| Compound | System | Functional | Remark | Result |
|---|---|---|---|---|
| Ru at the (310)[001] Σ5 STGB of bcc Mo | substitutional at Mo site, 1.27 solute atoms/nm² | LAK + Landauer transport | the same calculation in r2SCAN missed its lab check on pure metals' clean boundaries; may not be converged | specific resistance added to the clean boundary's 0.030 fΩ m²; specific resistance 0.734 fΩ m²; mean electron reflection probability 46.4 %; Landauer conductance per area 0.6332 ×10¹⁵ S/m² |
| an O vacancy holding one H in amorphous In-Ga oxide (In:Ga = 1:2) | mean over sites | r2SCAN meta-GGA | a learned potential made the glass; not checked against measurements | lowest single-hop barrier (charge +1, H moves among the metals) 1.37 eV; lowest single-hop barrier (charge +1, from H on metal to a hydroxyl) 1.22 eV |
| silicon (100)-(2×1) with a single fluorine on each dimer atom | etch step (*Ge)2(*SiF)SiF + HF(g) → (*Ge)2SiF2 + *SiHF (HF breaking the Si-Si dimer bond; Ge in place of two of the site's Si neighbours), surface area of 1.18 nm² per cell | ωB97M-V//r2SCAN+rVV10 | not checked against measurements | adsorption energy before reaction (negative if bound) -0.32 eV; reaction energy (from the separated reactants to the product) -1.74 eV |
| Mo in place of one Si atom 5.4 Å below the Si-terminated C49-TiSi2(021) surface | axes a < c < b | RPBE on rescaled rev-vdW-DF2 geometries | the same calculation in rev-vdW-DF2 missed its lab check on pure metals; the real surface would probably be partly covered by its own adatoms | substitution energy (Mo taken from solid Mo, Si returned to solid Si) 1.41 eV |
| 180° ferroelectric domain wall lying in the (11-20) plane of wurtzite CuI | a-plane (armchair) inversion domain boundary, -3% basal-plane biaxial strain | HSE06 on r2SCAN+rVV10 geometries | not checked against measurements; a lower form on the path isn't counted | wall energy 70.9 mJ/m² |
| the gas-phase reaction Zr(OH)(OMe)3 → Zr(OH)(OMe)2 + OMe | - | a collision-limit estimate on PBE0-D3(BJ) | not checked against measurements | log10 of an upper bound on the high-pressure rate constant in s⁻¹ (200 °C) -30.4; log10 of an upper bound on the high-pressure rate constant in s⁻¹ (300 °C) -21.7; log10 of an upper bound on the high-pressure rate constant in s⁻¹ (400 °C) -15.5 |
| electron-impact cracking of VCl3I gas to VCl2I⁺ + Cl + 2e⁻ | - | B2GP-PLYP-D3(BJ)//ωB97X-D3(BJ) | not checked against measurements | thermochemical threshold energy at 0 K 11.90 eV |
| the aqueous cleavage of the Si-O bond of Si(OH)F2-OSi(OH)3 (a cluster model of SiO2) by F⁻ | 3 further explicit waters, etchant at 1 mol/L, associative path | PBE0-D3(BJ)/SMD//B3LYP-D4 | this method missed its lab check; the change with temperature is unreliable | log10 of the Eyring rate per bond in s⁻¹ (80 °C, 1 mol/L of etchant) 2.0 |
| OH-terminated amorphous InGaZnO4 (6.9 OH nm⁻²) | Cl atom (bonded to Al; accepting an H bond from O; one of 2 alike) of intact adsorbed AlCl3, coverage 0.86 × 10¹⁴ cm⁻² | HSE06 ΔSCF on r2SCAN+rVV10 geometries | its lab check passed, but had no case like this; one small patch, and a learned potential made the glass; the surface is metastable, as it has a lower form; a bond of the surface opens | core-level Cl 2p3/2 binding energy (from the vacuum level of the adsorbate-free surface, calibrated to one measured line) 203.92 eV |
| amorphous HfO2 with 6.7 OH per nm² | reaction HexSH → C6H13S* + H* (by S-H scission; HexSH = hexanethiol), 1.19 nm² cell, gas at 10 Pa | transition-state theory on r2SCAN+rVV10 | this method missed its lab check on sticking probabilities; one patch of a glass that a learned potential made; other bonds change too; the product can fall back, so it assumes a further step that takes 1 s; with estimated vibrations | log10 of the net rate per site in s⁻¹, ignoring competing reactions (150 °C) -3.3; log10 of the net rate per site in s⁻¹, ignoring competing reactions (250 °C) -5.4; log10 of the net rate per site in s⁻¹, ignoring competing reactions (350 °C) -6.9; log10 of the net rate per site in s⁻¹, ignoring competing reactions (450 °C) -7.9 |
| bare Rh(111) | C atom (in CO; bonded to O, and to 3 Rh of the surface) of reacted Co(CO)3(NO) (split into C2CoNO3 (on Rh) and CO (on Rh)), coverage 1.01 per nm² | PBEsol ΔSCF on r2SCAN+rVV10 geometries | not checked against measurements; other products may be lower | core-level C 1s binding-energy shift (relative to C bonded to O and Co in gaseous Co(CO)3(NO), after adding the adsorbate-free surface's work function) -3.16 eV |
| one W atom in Nb(110) (substitutional site, top surface layer) | - | RPBE on rescaled rev-vdW-DF2 geometries | the same calculation in rev-vdW-DF2 missed its lab check on pure metals | substitution energy (W taken from solid W, Nb returned to solid Nb) 0.42 eV; segregation energy (from the like site 4.6 Å deep, negative if this site is favored) 0.51 eV |
| InP | In_i defect, charge +2, spin 1/2, about Td symmetry, nucleus: P with 5 In at 2.62 to 2.69 Å, 2.62 Å from the atom with the most spin, mean of 4 alike | HSE06 hybrid DFT | the isotropic part lacks core polarization | isotropic ³¹P hyperfine coupling a 169 MHz; axial ³¹P hyperfine coupling b (A∥ = a + 2b) 9.63 MHz |
| carbon interstitial impurity at the (110) twin interface in MnP-type NiSi | solute coverage of one atom per 0.68 nm² | RPBE | not checked against measurements; the fracture surfaces are metastable | Rice-Wang change in the work of separation per solute atom (negative if embrittling) (solute at its most stable site on either fracture surface) -0.93 eV |
| borosilicate glass with four B for every 15 Si, containing one interstitial Co atom | +1 charge state, average over supercells | r2SCAN meta-GGA | the glass is a bond-switching model | Bader charge of Co (at the start of migration) 0.80 e; net spin moment (at the start of migration) 2 μB; distance from Co to its nearest atom (at the start of migration) 1.98 Å; strain energy of the glass (at the start of migration) 0.56 eV |
| Rh(acac)3 adsorbed on bare Cu(111) | coverage 0.67 per nm², intact | r2SCAN+rVV10 | this method missed its lab check | adsorption energy (negative if bound) -0.95 eV |
| bare monoclinic ZrO2(-111) | reaction Zr(OCH3)2* + CH3OH(g) → Zr(OCH3)3* + H* (on O) at a top Zr atom (originally bonded to 6 O), 1.33 nm² cell | r2SCAN+rVV10 | not checked against measurements; a state may be metastable | reaction energy of the ligand's uptake -1.10 eV |
| aqueous-phase complex formation equilibrium [In(H2O)6]³⁺ + CH2N5⁻ ⇄ [In(CH3N5)(OH)(H2O)4]²⁺ + H2O | ligand, in any protonation state: 5-aminotetrazolate | ωB97M-V/SMD//B3LYP-D4 with no outer waters | this method missed its lab check; the method's mean absolute error on like measurements is 8.1 log units | log10 of the binding constant at 25 °C 12.1; standard Gibbs energy of reaction at 25 °C -68.9 kJ/mol |
| amorphous SiO2 with 2.1 OSiMe3 and 2.1 OH per nm² | O atom (in O4Ru; bonded to Ru, and to C of the surface) of reacted RuO4 (turned into CH3O4Ru (with CH3 from the slab, on Si)), coverage 0.69 per nm² | r2SCAN+rVV10 | one small patch, and a learned potential made the glass; the surface is metastable, as it has a lower form; other products may be lower | bond length O-Ru 1.87 Å; bond length O-C (to the surface) 1.42 Å; height above the adsorbate-free surface's top heavy atom -0.8 Å |
| gaseous RuO2(NH2O)(OH) | - | ωB97X-D3(BJ) | - | dipole moment 3.83 D |
| orthorhombic Pca2_1 HfO2:Ce with Ce on 12.5% of cation sites and the dopants put into adjacent cation planes in turn, the planes normal to the polar phase's c axis | polarization flipped uniformly in a stress-free Hf28Ce4O64 cell, polar layers and nonpolar spacers trading roles | r2SCAN+rVV10 | not checked against measurements; another path to the same state is lower | switching barrier 71.2 meV per formula unit |
| amorphous Si3N4 with 4.3 F and 4.3 NH per nm² | etch step (*N)SiF3 + HF(g) → *NH + SiF4(g) (HF breaking the last Si-N back bond; once the site has reacted with 2 HF), at the Si that starts bonded to F at 1.57, F at 1.58, F at 1.58 and N at 1.67 Å, whose 1.67 Å bond breaks, 1.16 nm² cell | r2SCAN+rVV10 | one patch of a glass that a learned potential made; one site of one small amorphous model; the surface is metastable, as it has a lower form | highest occupied level of the slab (before the step, relative to vacuum) -6.19 eV; lowest unoccupied level of the slab (before the step, relative to vacuum) -1.97 eV |
| reaction MoO(OH)* → MoO* + OH* on Mo/Si-terminated tetragonal MoSi2(110) | - | rev-vdW-DF2 | this method missed its lab check | activation barrier from the adsorbed reactant 1.74 eV |
| CH3CH(CH3)NC(CH3)N adsorbed on the Al/Ni termination of NiAl(110) | - | RPBE//rev-vdW-DF2 | the same calculation in rev-vdW-DF2 missed its lab check | formation energy (against CH4(g), NH3(g) and H2(g)) 5.77 eV |